First-principles data

PBEsol at r2SCAN's lattice gives F on C's site next to Ge on Si's site in 4H-SiC (P63mc) (4H polytype, charge -1, C1 symmetry, atom: the defect's F, with 1 Si as neighbours) an ωE (stiffest axis, all other atoms clamped) of 534 cm⁻¹.